amorphous mixed oxide of indium, gallium and zinc in the atomic proportions 3:2:1, O atom (bonded to 1 In and 2 Ga at 1.88 to 2.10 Å), undefected host, quenched structure no. 8 | LAK on r²SCAN geometries (remark: such values missed their lab check; a learned potential made the glass) | NQCC C_Q for ¹⁷O: 3.91 MHz
zircon-type hafnium silicate, Ti<sub>Hf</sub>–P<sub>Si</sub> pair, charge -3, spin 1, about C1 symmetry, nucleus: Ti with 7 O at 2.10 to 2.44 Å, part of the defect and with the most spin | PBEsol on HSE06 geometries (remark: transition-metal guests' couplings missed their lab check; much of the isotropic part may be the PAW potential's error; the orbital term is left out, and may be large) | A<sub>iso</sub>(⁴⁷Ti): 30.0 MHz
a-InGaZnO<sub>4</sub> at a low density of 5.24 g/cm³, H atom (neighbours In at 1.78 Å (which has 4 O), Zn at 1.88 Å (4 O); nearest O at 2.44 and 2.65 Å) at an O vacancy holding one H (charge 0; as H on metal; the missing O was bonded to 2 In and 2 Zn; nearest metals In at 2.0 Å, Zn at 2.2 Å, Zn at 2.2 Å, In at 2.2 Å and Ga at 2.7 Å) | LAK on r²SCAN geometries (remark: not checked against measurements; a learned potential made the glass; it may ionize in a larger cell; this form is never the stable one in HSE06) | isotropic ¹H HFCC: 20.7 MHz | ¹H hyperfine coupling tensor principal component (smallest in magnitude): 17.5 MHz | principal value of A(¹H) with the second-largest magnitude: 18.3 MHz | ¹H HFCC (largest-magnitude principal component): 26.2 MHz
InSb (F-43m) with Si on 1.56% of the Sb sites (2.3×10²⁰ cm⁻³), periodic array of neutral dopants, at the undoped r2SCAN+rVV10 lattice, no spin-orbit coupling | TASK on r²SCAN geometries (remark: the same calculation in HSE06 missed its lab check) | calculated carrier-induced bandgap shift at matched hole density (undoped host, uniform neutralising background): 0.002 eV | optical band gap widening (undoped host, same hole concentration, jellium background): 0.272 eV | optical mass of the pristine host at the same hole density with compensating jellium: 0.353 m_0 | unscreened free-carrier plasma energy of the dopant-free host under p-type jellium doping to the same carrier concentration: 0.938 eV
a-In-Zn-O (cation ratio In:Zn = 1:2), O atom (bonded to 1 In and 3 Zn; 2.50 Å from the defect) at interstitial H (charge -1; as a hydroxyl; nearest metals Zn at 2.5 Å, In at 2.8 Å, Zn at 2.9 Å, Zn at 3.1 Å and In at 3.1 Å) | r2SCAN meta-GGA (remark: such values missed their lab check; a learned potential made the glass; it may ionize in a larger cell; metals trap two of the electrons, and in HSE06 such forms are almost never as stable as charge +1) | NQCC C_Q for ¹⁷O: 4.58 MHz | quadrupolar asymmetry: 0.40
a single Pd adatom at an A step (with a square microfacet) of Re(0001) | r²SCAN+rVV10 | energy change for attachment to the step from the lower terrace, relative to the terrace site: -1.013 eV
CH<sub>3</sub>N(CH<sub>2</sub>)CH<sub>2</sub>CH<sub>2</sub>N(CH<sub>3</sub>)CH<sub>3</sub>(ads) → CH<sub>3</sub>N(CH<sub>3</sub>)CH<sub>2</sub>CH<sub>2</sub>NCH<sub>3</sub>(ads) + CH<sub>2</sub>(ads) on NiAl(100) with Al termination | r²SCAN+rVV10//rev-vdW-DF2 (remark: the same calculation in rev-vdW-DF2 missed its lab check; the program warned about an electronic state) | forward activation barrier from the adsorbed reactant: 0.94 eV
Ta<sub>2</sub>Si (ditantalum silicide) [I4/mcm], isolated [001] nanowire with a diameter of 0.49 nm, made, 6 atoms/cell, cell formula Ta<sub>4</sub>Si<sub>2</sub> | r2SCAN meta-GGA (remark: not checked against measurements; magnetic here, unlike the bulk, perhaps spuriously) | per-atom excess energy E<sub>exc</sub> vs. bulk (0 K): 2.530 eV atom⁻¹ | effective surface energy γ<sub>eff</sub> at 0 K (excess energy per nominal area): 3.11 J m-2
zircon (ZrSiO<sub>4</sub>), N<sub>O</sub> | HSE06 hybrid DFT (remark: the host's gap may be too narrow; not checked against measurements) | (+4/0) defect level above the top of the valence band: 1.61 eV | (+4/0) defect level below the bottom of the conduction band: 4.85 eV | (0/-1) defect level above the top of the valence band: 2.48 eV | (0/-1) defect level below the bottom of the conduction band: 3.98 eV
monoclinic zirconia, Au<sub>Zr</sub>, spin state with total moment 0 μB for defect charge +1 and 1 μB for defect charge 0 | DD-r²SCAN (remark: one charge is never the lowest (negative U); the carrier changes its orbital on the way; one vibration describes it poorly; from an extrapolated curve; such barriers missed their lab check, and real ones can be far lower) | Marcus barrier for electron capture in charge state +1: 0.08 eV
Ge–Si oxidation reaction between HO<sub>2</sub>⁻ and the Ge(SiH<sub>3</sub>)F<sub>2</sub>–SiH<sub>3</sub> molecular cluster model of SiGe in aqueous solution, 3 further explicit waters, etchant at 1 mol/L, a second alternative to the lowest path found, multistep oxidation | PBE0-D3(BJ)/SMD//B3LYP-D4 (remark: this method missed its lab check; rough, as a constrained structure stands in for a saddle; ωB97M-V's barriers for Ge and SiGe are far above those from measured etch rates) | ΔG‡ at 25 °C (maximum rise in G from the reactants or any prior minimum): 65.5 kJ mol⁻¹
polar orthorhombic (Pca2_1) Hf<sub>0.5</sub>Zr<sub>0.5</sub>O<sub>2</sub>, La on 6.25% of cation sites, Y on 6.25% of cation sites, compensating O vacancies on 3.12% of O sites, unstressed, one Hf<sub>14</sub>Zr<sub>14</sub>La<sub>2</sub>Y<sub>2</sub>O<sub>62</sub> special quasi-random structure, single-domain, long axis labelled 1, positive 3 along the polarization relative to the fluorite parent phase | HSE06 hybrid DFT (remark: not checked against measurements) | second-order elastic constant C11: 306 GPa | second-order elastic constant C22: 372 GPa | second-order elastic constant C33: 378 GPa | second-order elastic constant C23: 130 GPa | second-order elastic constant C13: 103 GPa | second-order elastic constant C12: 125 GPa